{"formula": "FeCo2Rh", "sg": "I-4m2", "xc": "HSE06 hybrid DFT", "remark": "doubtful: it relaxed to a cell whose proportions differ from the given one's by over 8%", "formation energy [eV per atom]": -0.3}
{"formula": "ScAs3Se4Te2", "sg": "Cm, #8", "xc": "r2SCAN+D3(BJ)", "remark": "doubtful: it includes the strain energy of another functional's geometry", "formation energy [eV per atom]": -0.5}
{"formula": "BiBaK", "sg": "F-43m, #216", "xc": "PET-MAD-S 1.6+D3(BJ) (machine-learned potential)", "formation energy [eV per atom]": -0.9}
{"formula": "In7Mg", "sg": "Fm-3m, #225", "xc": "DFT (PBEsol)", "formation energy [eV per atom]": 0.0}